* YZnPO [No. 166], shear strain of +6.75% between the [1-100] and [11-20] directions: DFT (PBEsol) energy relative to the unstrained cell 13.99 meV/atom, shear stress 4.127 GPa
* ZrGe5N8 [No. 166]: r2SCAN meta-GGA hole mass (harmonic mean over directions) 0.450 m_e
* Sr3Ca3Pt3AgAu2 [No. 5]: r2SCAN meta-GGA mean distance from Au to its 9 nearest neighbours 3.080 Å, mean distance from Ag to its 9 nearest neighbours 3.100 Å
* sodium nickel oxide [No. 14], shear strain of +4.5% between the [100] and [010] directions: vdW-DF-C09 theoretical band gap 0.00 eV